NiPdSi2 in P21, monoclinic / PBEsol / density of states within about 0.2 eV of the Fermi level: 0.297 states/eV per atom
1T-titanium(IV) selenide, two-dimensional structure, layer count 1 / LDA / density of states within about 0.2 eV of the Fermi level: 0.339 states/eV per atom
NaCl-type yttrium monoantimonide / revPBE / density of states within about 0.2 eV of the Fermi level: 0.143 states/eV per atom
MoW2 in P-3m1, trigonal / r²SCAN / density of states within about 0.2 eV of the Fermi level: 0.444 states/eV per atom / mean Fermi velocity: 8.348 10⁵ m/s
SrAs (10-10) in P-62m, hexagonal, film 14.3 angstroms in thickness / PBEsol (remark: doubtful) / density of states within about 0.2 eV of the Fermi level: 0.246 states/eV per atom
CoRu (10-10) in P-3m1, trigonal, film 9.2 angstroms in thickness / PBEsol / density of states within about 0.2 eV of the Fermi level: 1.212 states/eV per atom / spin polarisation near the Fermi level: -12.40 % / largest spin moment on one atom: 1.796 μB
Ni2Al5 in C2/m / PBEsol / density of states within about 0.2 eV of the Fermi level: 0.356 states/eV per atom
C11b PdZr2 (100), film 8.3 angstroms in thickness / r²SCAN / density of states within about 0.2 eV of the Fermi level: 0.898 states/eV per atom
SnCu2Li (10-10) in P63/mmc, hexagonal, film 7.3 angstroms in thickness / LDA / density of states within about 0.2 eV of the Fermi level: 0.440 states/eV per atom
NiAl2 in Immm, (001) surface, 12.0 Å film / PBE / density of states within about 0.2 eV of the Fermi level: 0.509 states/eV per atom
AlPt (110) in P4/mmm, tetragonal, film 13.7 angstroms in thickness / WC / density of states within about 0.2 eV of the Fermi level: 0.332 states/eV per atom
BaCu2As2, (101) film, about 8 Å thick (on the ordered crystal's own axes), with Sb for the outermost As / optB88-vdW / density of states within about 0.2 eV of the Fermi level: 0.478 states/eV per atom
ε-titanium(II) oxide (10-10), film 16.0 angstroms in thickness / LDA / density of states within about 0.2 eV of the Fermi level: 0.476 states/eV per atom
BiAuNi2 (110) in Fm-3m, cubic, film 6.7 angstroms in thickness / PBE (remark: doubtful) / density of states within about 0.2 eV of the Fermi level: 0.735 states/eV per atom
copper (Cu), (001) facet, film 14.3 angstroms in thickness / r2SCAN+rVV10 / density of states within about 0.2 eV of the Fermi level: 0.304 states/eV per atom
Sn2AgLi2, film with its surfaces parallel to the (001) planes, thickness t ≈ 10 Å (ordered-cell indices), Cd substitution at the outermost Li sites / r²SCAN (remark: doubtful) / density of states within about 0.2 eV of the Fermi level: 0.498 states/eV per atom
indium metal (In) in R-3m, rhombohedral, (10-11) facet, film 11.5 angstroms in thickness / PBE (remark: doubtful) / density of states within about 0.2 eV of the Fermi level: 0.623 states/eV per atom
aluminium (Al), film with its surfaces parallel to the (10-10) planes, thickness ≈ 7 Å, Ag substituted for the outermost Al / PW91 (remark: doubtful) / density of states within about 0.2 eV of the Fermi level: 0.406 states/eV per atom
AlGa (10-10) in R-3m, rhombohedral, film 10.0 angstroms in thickness / r²SCAN (remark: doubtful) / density of states within about 0.2 eV of the Fermi level: 0.385 states/eV per atom
SnCuAg in I4/mmm, tetragonal / PBEsol / density of states within about 0.2 eV of the Fermi level: 0.322 states/eV per atom
Pd2SeTe (11-20) in P-6m2, hexagonal, film 6.1 angstroms in thickness / PBE / density of states within about 0.2 eV of the Fermi level: 0.500 states/eV per atom
Au3Ti (100) in I4/mmm, tetragonal, film 6.4 angstroms in thickness / PBE / density of states within about 0.2 eV of the Fermi level: 0.818 states/eV per atom / largest spin moment on one atom: 0.000 μB
Ta2ZrC3 (10-10) in P-3m1, trigonal, film 11.0 angstroms in thickness / r²SCAN / density of states within about 0.2 eV of the Fermi level: 0.256 states/eV per atom
HfSi2 in Fddd, (100) surface, 6.3 Å film / PBE / density of states within about 0.2 eV of the Fermi level: 0.553 states/eV per atom